Computed values

Pd<sub>3</sub>Pt<sub>5</sub> [#139] was studied in DFT-PBEsol, where its alloy formation energy referenced to the Fm-3m phases of platinum and palladium equals -26.26 meV atom⁻¹.
L12 Pd<sub>3</sub>Pt [#221] was studied in DFT-PBEsol, where its alloy formation energy referenced to the Fm-3m phases of platinum and palladium equals -14.82 meV atom⁻¹.